First-principles data

compound, space group, method, mixing energy relative to RbHgBiBr6 and RbHgBiCl6 in the P312 structure [meV/atom]
RbHgBiBr3Cl3, P1, MS-PBEl, -23.01